Computed values

| Formula | Symmetry | Method | Result |
|---|---|---|---|
| AsSCl | #14 | HSE06 | calculated minimum direct band gap 3.14 eV |
| BeZnGe$_2$As$_4$ | #82 | r2SCAN | calculated minimum direct band gap 1.14 eV |
| AgIn$_2$SbTe$_2$ | #119 | HSE06 | calculated minimum direct band gap 0.50 eV; calculated band gap with SOC 0.27 eV |
| Mg$_2$TeSe | #160 | HSE06 | calculated minimum direct band gap 2.61 eV |